First-principles data

Within r2SCAN+rVV10 with HSE06 band edges, the ZnTe(111)B/BaTe2(100) interface is found to have a valence offset (film less substrate) of -0.25 eV and a conduction offset (film less substrate) of 0.70 eV. Within r2SCAN+rVV10 with HSE06 band edges, P-3m1 SrMg2N2(0001) on I4122 CdAs2(100) is found to have a valence offset (film less substrate) of -0.64 eV and a conduction offset (film less substrate) of 1.39 eV. the ZnSb2O6(100)/Ba2ZnN2(001) interface was studied in r2SCAN+rVV10 with HSE06 band edges, where its valence offset (film less substrate) equals -2.97 eV and its conduction offset (film less substrate) equals -1.35 eV. the GaP(100)/ZnSiAs2(100) interface, lattice match 2 was studied in r2SCAN+rVV10 with HSE06 band edges (remark: not checked against measurements), where its valence offset (film less substrate) equals -0.38 eV and its conduction offset (film less substrate) equals 0.14 eV.